Simulation summary

formula & symmetry & system & method & remark & surface energy σ [J/m2] \\
\hline
CsHO(100) surface & No. 62 & film 8.8 angstroms in thickness & HISS & doubtful: it includes the strain energy of another functional's geometry & 0.20 \\
Au$_2$Cu(001) surface & No. 139 & film 11.0 angstroms in thickness & EAM (force field) & - & 1.15 \\